gaseous IF6⁺ (singlet, cation of: iodine hexafluoride) was studied in ωB97X-D3(BJ), where its I-F distance (center to ligand) equals 1.790 Å, its smallest F-I-F angle equals 90 degrees and its largest F-I-F angle equals 180 degrees.